Calculated properties

Q: What does RPBE give for In migration along the Σ9 (221)[1-10] symmetrical tilt grain boundary in fcc Cu (remark: the same calculation in r2SCAN missed its lab check)?
A: The migration barrier of the In_Cu–V_Cu complex in the [1-10] direction is 0.76 eV and the Em^[1-10] (In interstitial/interstitialcy) is 0.44 eV.